Calculated properties

## TaNbB in Cmcm, spin-orbit: if heavy
Eliashberg theory (on r2SCAN's linear response, with PBEsol's spin-orbit correction) results
intrinsic coherence length ξ0 (r²SCAN, SOC-corrected where applicable): 1310 nm
product λ⟨ω²⟩ of EPC constant and mean square phonon frequency in r2SCAN, with any SOC correction: 345 meV²